| Compound | System | Theory | Remark | Si 2p3/2 binding energy shift relative to Si bonded to 2 H in gas-phase SiH2, with the work function of the adsorbate-free surface added [eV] |
|---|---|---|---|---|
| p(2×2)-O/Ir(111) (0.25 ML, fcc hollow) | Si atom (in SiH; bonded to H, and to O and 2 Ir of the surface) of reacted SiH2 (split into SiH (on Ir and O) and H (on Ir)), coverage 0.98 per nm² | RPBE ΔSCF on r2SCAN+rVV10 geometries | not checked against measurements; other products may be lower | -3.02 |